Compound; Method; Remark; Shortest Sb–Se interatomic distance at charge 0 [Å]; Sb height above the top atomic layer in charge state 0 [Å]; Bader charge on Sb (q = 0) [e]
Sb adatom defect in free-standing monolayer InSe; DFT-HSE06; "lacks dispersion, which matters here; such sites, shapes and spins missed their lab check"; 4.00; 3.25; 0.03